First-principles data

## orthorhombic LaFeO3 (Pnma)
PBEsol+DMFT results
largest lasting moment of a d shell in the paramagnet: 4.651 μB
largest instantaneous moment of a d shell: 4.682 μB

## 2H-CuAlO2, Ag incorporated on the Cu sublattice, 1 out of 8
PBEsol+DMFT results
largest lasting moment of a d shell in the paramagnet: 0.000 μB
largest instantaneous moment of a d shell: 0.365 μB

## Ni12AlAs3 (P4/mmm), Co substituting for Ni (site 3 of 5), 8.33% Co
PBEsol+DMFT results
largest lasting moment of a d shell in the paramagnet: 0.409 μB
largest instantaneous moment of a d shell: 1.479 μB

## MnMoP2(11-20) surface (P63/mmc), 4.8-Å-thick slab
PBEsol+DMFT results
largest lasting moment of a d shell in the paramagnet: 2.563 μB
largest instantaneous moment of a d shell: 2.949 μB

## L21 NbCo2Ga(110) surface, 4.2-Å-thick slab
PBEsol+DMFT results
largest lasting moment of a d shell in the paramagnet: 0.200 μB
largest instantaneous moment of a d shell: 1.749 μB
mass enhancement of the quasiparticles: 1.315

## Ta3VCr2Co2 (I4mm)
PBEsol+DMFT results
largest lasting moment of a d shell in the paramagnet: 0.402 μB
largest instantaneous moment of a d shell: 1.885 μB
mass enhancement of the quasiparticles: 1.406

## Hf2Nb2CN3 (P2/m), (110) surface, 5.3 Å film
PBEsol+DMFT results
largest lasting moment of a d shell in the paramagnet: 0.053 μB
largest instantaneous moment of a d shell: 1.594 μB
mass enhancement of the quasiparticles: 1.052

## Pt2Ni3 (I4/mmm)
PBEsol+DMFT results
largest lasting moment of a d shell in the paramagnet: 0.453 μB
largest instantaneous moment of a d shell: 1.060 μB
mass enhancement of the quasiparticles: 1.999

## Co4Zn(110) surface (I4/m), 11.8-Å-thick slab
PBEsol+DMFT results
largest lasting moment of a d shell in the paramagnet: 1.575 μB
largest instantaneous moment of a d shell: 1.831 μB
mass enhancement of the quasiparticles: 3.671

## MnN2Cl2 (C2/m)
PBEsol+DMFT results
remark: not the ground state
largest lasting moment of a d shell in the paramagnet: 4.870 μB
largest instantaneous moment of a d shell: 4.883 μB

## Mn2Sn3O8 (C2/m)
PBEsol+DMFT results
largest lasting moment of a d shell in the paramagnet: 4.867 μB
largest instantaneous moment of a d shell: 4.880 μB

## ordered MoVS0.5Te3.5 (P3m1), In incorporated on the vanadium sublattice (6-fold site), 1 out of 6
PBEsol+DMFT results
largest lasting moment of a d shell in the paramagnet: 1.474 μB
largest instantaneous moment of a d shell: 2.327 μB